Calculations on a defect pair of a Be atom occupying a Ga lattice site and a missing N atom in wurtzite GaN (charge 0, atom: Be with 3 N at 1.70 Å, part of the defect) with HSE06 ΔSCF on r2SCAN geometries (remark: such values missed their lab check, which had only other elements) yield a Be 1s BE shift referenced to the beryllium-on-gallium defect with charge -1 of 0.73 eV.